| Formula | Symmetry | Case | Method | Result |
|---|---|---|---|---|
| Ni2PAs | P-6m2 | - | PET-OMat-S (machine-learned potential) | average volume per atom 13 Å³/atom |
| beta-ZrNCl | - | ultrathin sheet, number of layers: 1 | HSEsol | CBM depth below vacuum 4.5 eV |